Calculated properties

Task: estimate the r2SCAN on HSE06 geometries result for a complex of a substitutional N impurity at the P site and the H interstitial in ZB indium phosphide (charge 0, spin 1/2, about C3v symmetry, nucleus: P with 4 In at 2.56 to 2.57 Å, 8.77 Å from the atom with the most spin, mean of 6 alike).
Answer: Voronoi spin population of the atom 0.002 electrons